First-principles data

Si, In_Si-In_Si, charge -1, spin 1/2, about D3d symmetry, nucleus: Si with 4 Si at 2.33 to 2.36 Å, 3.92 Å from the atom with the most spin, mean of 12 alike | HSE06 hybrid DFT (remark: the isotropic part lacks core polarization) | ²⁹Si isotropic hyperfine coupling constant: 0.54 MHz | b(²⁹Si) (A∥ = a + 2b): 0.13 MHz